Computed values

According to LDA, Hf₂NiZr(110) (space group P4/mmm, tetragonal) (film thickness 8.9 Å) has a workfunction of 4.00 eV. According to PET-OMat-S (machine-learned potential), Ba₆Ni₂O₇Si (space group P1, triclinic) (dopants on nearby sites) has a pair interaction energy E_int (negative values indicate attraction) of -3.141 eV. At the HSE06 level, AgLa₂Sc(110) (space group P4mm, tetragonal) (film thickness 5.0 Å) shows a calculated band-gap energy of 0.00 eV. According to r2SCAN, Ba_K in AgCuK₂Te₂ (space group P6̄m2, hexagonal) (substitution level 1/8) has a lattice constant a of 4.670 Å, a unit cell dimension c of 9.721 Å, a mean distance between the dopant and its 12 nearest neighbours of 3.605 Å and a change in average atomic volume of 0.539 %. According to PBEsol, YGeS (space group P4/nmm) has a heat of formation of -1.44 eV/atom. At the PBEsol level, Ge₄Pd₂Sr₃(001) (space group C2/m, monoclinic) (film thickness 17.5 Å) shows a surface formation energy of 0.83 J m⁻². At the HSE06 level, Ru_Ge (site 3 of 3) in CaGe₂O₅ (space group P1̄, triclinic) (substitution level 1/8) shows a lattice constant a of 5.366 Å, a b-axis length of 5.625 Å, a unit cell dimension c of 6.902 Å, a mean distance between the dopant and its 4 nearest neighbours of 1.860 Å and a change in average atomic volume of 0.211 %. According to MS0, Au₄RhSc₅ (space group P4/mmm, tetragonal) has a DOS within ~0.2 eV of E_F of 0.592 states/eV per atom. At the MGGAC level, Zn substituting for Cd (site 5 of 6) in Cd6Se5Te (space group Pm) (1 in 12) shows a calculated max. energy gap near E_F of 1.512 eV and a calculated HOMO-LUMO gap of 1.512 eV. According to HSE06, Ba₂O₃Zn (space group C2/c, monoclinic) has a calculated max. energy gap near E_F of 4.435 eV and a calculated HOMO-LUMO gap of 4.435 eV. At the r2SCAN level, the (101) surface of ScAgAs2 (space group P4/nmm) (10.7 Å film) shows a calculated band-gap energy of 0.00 eV. At the r2SCAN level, ordered Si₁.₅Ge₀.₅C (space group P4̄m2, tetragonal) shows a DOS within ~0.4 eV of E_F of 0.149 states/eV per atom. According to r²SCAN+SOC, Au2Zn2In (space group P4/mbm) has a heat of formation of -0.16 eV/atom. At the HSE06 level, a slab cut parallel to the (110) plane of AgGaLaSc (roughly 13 Å in thickness, outermost Ga sites occupied by Sn) shows a calculated band-gap energy of 0.00 eV. At the r2SCAN level, neutral V_S in ordered LaTe₀.₇₅S₀.₂₅ (space group R3̄m, rhombohedral) (cell size N_atoms = 32) shows a DOS within ~0.4 eV of E_F of 0.658 states/eV per atom. According to r2SCAN, Ag_Zn in CaCu₂Zn₂ (space group I4/mmm, tetragonal) (substitution level 1/10) has a lattice constant a of 4.049 Å, a unit cell dimension c of 10.61 Å, a mean distance between the dopant and its 4 nearest neighbours of 2.588 Å and a change in average atomic volume of 0.834 %. According to PBEsol, neutral Rhᵢ in Al₃Rh₂ (space group P3̄m1, trigonal) (30-atom cell, Al-rich growth conditions) has a defect formation enthalpy ΔH_f of -0.91 eV. According to r2SCAN, CaGaPt (space group P6̄m2, hexagonal) has a heat of formation of -0.92 eV/atom. According to HSE06, AsRhZr (space group Pnma, orthorhombic) (remark: doubtful) has a calculated minimum direct energy gap of 0.434 eV. At the r2SCAN level, Zr_Nb in FeNb₄P (space group P4/mcc, tetragonal) (substitution level 1/16) shows a substitution energy of -0.06 eV. At the r2SCAN level, C₃GaGe₈Sn₆ (space group P1, triclinic) (pair in the middle configuration) (remark: doubtful) shows a pair interaction energy E_int (negative values indicate attraction) of 0.004 eV. At the HSE06 level, Ga_Al (site 3 of 3) in Al₃In₄P₅Sb₂ (space group Cm, monoclinic) (11.1% Ga-doped) shows a lattice constant a of 18.14 Å, a b-axis length of 4.167 Å, a unit cell dimension c of 10.23 Å, a mean distance between the dopant and its 4 nearest neighbours of 2.505 Å and a change in average atomic volume of -0.069 %. At the r²SCAN+SOC level, Ga_Nb in A15 Nb₃Pt (substitution level 1/24) shows a DOS within ~0.4 eV of E_F of 0.908 states/eV per atom. According to MACE-MPA-0 (machine-learned potential), Nb_Co in alpha′-CoFe (substitution level 1/16) has a substitution energy of 0.98 eV.